Task: estimate the DFT-r2SCAN result for silver incorporated on the tin sublattice (Ag_Sn) in ilmenite SnCdO3 (25% Ag substitution).
Answer: net spin moment of the cell 1 μB and largest spin moment on one atom 0.301 μB

Experiment gives SnO2 (rutile, P42/mnm) a formation enthalpy of -138.8 kcal/mol.
Q: What does r²SCAN+D3(BJ) give for SnO2 [No. 62] (remark: doubtful: it includes the strain energy of another functional's geometry)?
A: The energy of formation is -1.88 eV per atom.

Task: estimate the DFT-r2SCAN result for neutral antisite cobalt on the silicon sublattice (Co_Si) (site 4 of 4) in NiCo3Si8 [No. 12] (pure-element reservoirs, 36-atom supercell) (remark: doubtful: it includes the strain energy of another functional's geometry).
Answer: defect formation energy 1.20 eV

Q: What does PBEsol+DMFT give for zirconium incorporated on the calcium sublattice (Zr_Ca) in RuMnCaGe2 [No. 119] (1/5 substitution)?
A: The largest lasting moment of a d shell in the paramagnet is 3.034 μB and the largest instantaneous moment of a d shell is 3.293 μB.

Q: What does DFT-r2SCAN give for the (10-11) surface of Ba2SrSb2 [P-3m1] (12.3 Å film)?
A: The calculated band gap is 1.14 eV.

Q: What does DFT-PBEsol give for Sc3PdNi2 [P4/mmm]?
A: The density of states within about 0.4 eV of the Fermi level is 0.679 states/eV per atom.

Task: estimate the DFT-r2SCAN result for Se substituting for Cu in chalcopyrite CuAlS2 [I-42d] (1 in 8).
Answer: lattice constant a 5.375 Å, lattice constant c 10.41 Å, mean distance from the doped site to its 4 nearest neighbours 2.569 Å and change in volume per atom 2.381 %

Task: estimate the DFT-PBEsol result for neutral interstitial fluorine (F_i) in OsRb2F2Cl4 [No. 12] (pure-element reservoirs, 36-atom supercell).
Answer: defect formation energy -1.00 eV

Task: estimate the DFT-HSE06 result for neutral antisite tellurium on the antimony sublattice (Te_Sb) (next to 2 Se and 4 Te) in a sheet of Sb2SeTe2 (periodic cell with 20 atoms) (remark: doubtful: a missing or small moment may come from starting with too little spin, or none).
Answer: work function 4.66 eV

Task: estimate the DFT-HSE06 result for the (100) facet of AlHf2 [No. 140] (slab thickness = 13.5 Å).
Answer: work function 3.21 eV

Q: What does DFT-r2SCAN give for Ti substituting for Al (next to 1 As and 3 Sb) in Al4PAsSb2 [P3m1] (1 in 36)?
A: The net spin moment of the cell is 1 μB and the largest spin moment on one atom is 0.871 μB.

Q: What does WC give for the (001) facet of Ni2Mo [No. 63] (slab thickness = 10.4 Å)?
A: The density of states within about 0.2 eV of the Fermi level is 0.795 states/eV per atom.

Task: estimate the r²SCAN+SOC result for the (10-10) facet of Ga2RhSr6 [No. 189] (slab thickness = 22.9 Å).
Answer: work function 2.42 eV

Task: estimate the r²SCAN+D4 result for a neutral vacant antimony site (Va_Sb) (10-fold site) in In4Au3Sb2 [No. 156] (pure-element reservoirs, 36-atom supercell) (remark: doubtful: it includes the strain energy of another functional's geometry).
Answer: defect formation energy 0.29 eV

Task: estimate the DFT-r2SCAN result for Hg substituting for Al in AlNbO4 [I41md] (1 in 6).
Answer: lattice constant a 6.546 Å, lattice constant c 6.027 Å and change in volume per atom 4.326 %

Task: estimate the DFT-HSE06 result for a neutral vacant indium site (Va_In) in In2Sc3YN6 [No. 164] (periodic cell with 36 atoms) (remark: doubtful: the moment doesn't fit the electron count, so bands are partly filled on this k-mesh).
Answer: calculated widest gap near the Fermi level 1.897 eV, calculated gap between filled and empty levels 0.000 eV, net spin moment of the cell 2.5 μB and largest spin moment on one atom 0.383 μB

Q: What does PET-OMAD-S+D3(BJ) (machine-learned potential) give for a neutral N vacancy (site 1 of 3) in In3Ga2N5 [Imm2] (30-atom cell, from the pure elements)?
A: The defect formation energy is 1.71 eV.

Task: estimate the DFT-PBEsol result for NbLaPO [No. 129].
Answer: volume 18.3 Å³ per atom

Q: What does DFT-HSE06 give for germanium incorporated on the antimony sublattice (Ge_Sb) (site 2 of 2) in Ag2KRb3Sb2 [No. 6] (1/8 substitution)?
A: The calculated gap between filled and empty levels is 0.883 eV, the net spin moment of the cell is 1 μB and the largest spin moment on one atom is 0.237 μB.

Task: estimate the DFT-HSE06 result for tellurium incorporated on the selenium sublattice (Te_Se) (next to 1 Ti and 2 W) in MoTiW2Se8 [No. 25] (1/16 substitution) (remark: doubtful: the average over energy may be far from the value at the Fermi level itself, and can even change the other way).
Answer: density of states within about 0.4 eV of the Fermi level 0.204 states/eV per atom

Task: estimate the HISS result for In8Au2Ir2Ca3Sr [No. 8].
Answer: density of states within about 0.4 eV of the Fermi level 0.359 states/eV per atom

Q: What does DFT-r2SCAN give for InAlGa6As7Sb [No. 8]?
A: The energy of formation is -0.41 eV per atom.

Task: estimate the DFT-PBEsol result for a (11-20) film of BaSrCuGe (about 9 Å thick (on the ordered crystal's own axes), with La for the outermost Ba).
Answer: mean distance to the nearest neighbour 2.736 Å, height between the outermost atoms 6.466 Å and distance from a replaced site to the nearest atom of the rest of the film 2.900 Å

Task: estimate the vdW-DF-cx result for the (010) facet of ZnCdSSe [No. 6] (slab thickness = 14.1 Å).
Answer: ionization potential 5.72 eV

Q: What does r²SCAN+SOC give for neutral antisite titanium on the tantalum sublattice (Ti_Ta) in MoTa2Ti6 [No. 147] (pure-element reservoirs, 27-atom supercell)?
A: The defect formation energy is -0.18 eV.

Task: estimate the DFT-r2SCAN result for neutral interstitial strontium (Sr_i) in Rh6SrGeAs3 [No. 187] (pure-element reservoirs, 33-atom supercell) (remark: doubtful: a reported test of magnetic order or of stability may not show what is said of it).
Answer: defect formation energy 6.87 eV

In the lab, undoped CuGaSe2 (chalcopyrite, I-42d) shows a band gap of 1.7 eV (direct).
Q: What does DFT-HSE06 give for Fe substituting for Ga in chalcopyrite CuGaSe2 [I-42d] (1 in 8)?
A: The calculated widest gap near the Fermi level is 1.033 eV, the calculated gap between filled and empty levels is 1.033 eV, the net spin moment of the cell is 5 μB and the largest spin moment on one atom is 3.798 μB.

Q: What does DFT-HSE06 give for a thin (010)-oriented layer of NbTa2P (film thickness ~14 Å, plane indexed on the ordered lattice)?
A: The calculated band gap is 0.00 eV.

Task: estimate the DFT-r2SCAN result for the (010) facet of Zn5PtLa6 [No. 65] (slab thickness = 7.8 Å).
Answer: mean distance to the nearest neighbour 3.145 Å, distance between the film's outermost nuclei 5.611 Å and shortest distance between two atoms 3.116 Å

Q: What does DFT-HSE06 give for CuPd8 [No. 139] (remark: doubtful: it includes the strain energy of another functional's geometry)?
A: The energy of formation is -0.06 eV per atom.

Q: What does DFT-r2SCAN give for Mo3ZrC2N2 [No. 12]?
A: The energy of formation is -0.48 eV per atom.

Task: estimate the DFT-r2SCAN result for chlorine incorporated on the nitrogen sublattice (Cl_N) in SnTi4SiN2 [No. 187] (1/8 substitution) (remark: doubtful).
Answer: substitution energy 4.10 eV